Calculated properties

Task: estimate the r2SCAN-D4//ωB97X-D3(BJ) result for e + ReO3(OH) → O + ReO2(OH)+ + 2e (dissociative ionization, gas phase) (remark: not checked against measurements).
Answer: thermochemical threshold energy at 0 K 15.58 eV

Task: estimate the transition-state theory on optB88-vdW//r2SCAN+rVV10 result for the reaction RuCp2 → Ru(C5H5)* + C5H5* (RuCp2 = bis(cyclopentadienyl)ruthenium) on clean TiN (100) facet (1.16 nm² supercell, gas pressure 10 Pa) (remark: r2SCAN+rVV10 missed its lab check on sticking probabilities; a structure isn't fully relaxed; with estimated vibrations).
Answer: log10 of the net rate per site in s⁻¹, ignoring competing reactions (150 °C) -15.3, log10 of the net rate per site in s⁻¹, ignoring competing reactions (250 °C) -12.3, log10 of the net rate per site in s⁻¹, ignoring competing reactions (350 °C) -10.2 and log10 of the net rate per site in s⁻¹, ignoring competing reactions (450 °C) -8.7